MoZnInF6 (space group P312), (11-20) surface, 11.0 Å film
functional: HSE12s
theoretical band gap: 3.39 eV

Ta₄Nb₅(1 0 0) surface (space group I4/mmm), film thickness 19.7 Å
functional: PBEsol
density of states within about 0.2 eV of the Fermi level: 1.070 states/eV per atom